{"compound": "SnS2", "system": "sheet", "method": "PBE+D3(BJ)", "ionization potential (IP) [eV]": 6.75}
{"compound": "GeSSe", "system": "sheet, with the lattice vectors of SnSSe", "method": "DFT-PBEsol", "remark": "doubtful", "ionization potential (IP) [eV]": 6.31}
{"compound": "MoO3", "system": "sheet", "method": "DFT-HSE06", "ionization potential (IP) [eV]": 9.62}
{"compound": "GeSb2Se2Te2", "system": "sheet", "method": "DFT-PBE", "remark": "doubtful", "ionization potential (IP) [eV]": 6.01}
{"compound": "CuF2", "system": "sheet", "method": "DFT-r2SCAN", "ionization potential (IP) [eV]": 7.98}
{"compound": "Pb2SSe", "system": "sheet", "method": "SCAN", "remark": "doubtful", "ionization potential (IP) [eV]": 4.42}
{"compound": "GeSb2Te4", "system": "sheet", "method": "DFT-PBE", "ionization potential (IP) [eV]": 4.94}
{"compound": "SnGeO2", "system": "sheet", "method": "PBE0@PBE", "remark": "doubtful", "ionization potential (IP) [eV]": 6.16}
{"compound": "In4TeSeS2", "system": "sheet", "method": "DFT-PBEsol", "remark": "doubtful", "ionization potential (IP) [eV]": 5.58}
{"compound": "BiSbTe3", "system": "sheet", "method": "revPBE", "ionization potential (IP) [eV]": 5.10}
{"compound": "Ge2SbScSe5", "system": "sheet, -2% in-plane biaxial strain", "method": "DFT-HSE06", "remark": "doubtful", "ionization potential (IP) [eV]": 4.57}
{"compound": "WMoSe4", "system": "sheet, on the lattice of WMoS4", "method": "SCAN", "ionization potential (IP) [eV]": 5.22}
{"compound": "GeS", "system": "sheet", "method": "DFT-HSE06", "ionization potential (IP) [eV]": 4.78}
{"compound": "WSSe", "system": "sheet", "method": "PBE0@PBE", "ionization potential (IP) [eV]": 5.93}
{"compound": "GeSe", "system": "sheet, uniaxially strained by +1.5% along a shortest lattice vector", "method": "DFT-PBEsol", "ionization potential (IP) [eV]": 4.40}
{"compound": "SnTe", "system": "sheet, -1.5% in-plane uniaxial strain perpendicular to the shortest lattice vector", "method": "RPBE", "remark": "doubtful: the k-points may have missed a band edge, or a crossing of bands", "ionization potential (IP) [eV]": 3.69}
{"compound": "Bi3AsSe6", "system": "sheet, uniaxially strained by +4.8% along a shortest lattice vector", "method": "PBE0@PBE", "remark": "doubtful", "ionization potential (IP) [eV]": 6.64}
{"compound": "Sn4SSeTe2", "system": "sheet", "method": "DFT (LDA)", "remark": "doubtful", "ionization potential (IP) [eV]": 4.60}
{"compound": "Ge4Te3S", "system": "sheet, +2.4% in-plane biaxial strain", "method": "PBE0@PBE", "ionization potential (IP) [eV]": 5.13}
{"compound": "HfSnS4", "system": "sheet", "method": "DFT-PBE", "ionization potential (IP) [eV]": 6.62}
{"compound": "NbWReS6", "system": "sheet, +0.5% in-plane uniaxial strain perpendicular to the shortest lattice vector", "method": "DFT (LDA)", "ionization potential (IP) [eV]": 5.98}
{"compound": "WMoS4", "system": "sheet, -1.5% uniaxial strain in its plane, at right angles to a shortest lattice vector", "method": "revPBE+SOC", "ionization potential (IP) [eV]": 5.59}
{"compound": "In5GaS6", "system": "sheet, with the lattice vectors of In5GaSe6", "method": "HSE06@PBE", "remark": "doubtful", "ionization potential (IP) [eV]": 6.66}
{"compound": "GeTe", "system": "sheet", "method": "r²SCAN+rVV10", "ionization potential (IP) [eV]": 4.05}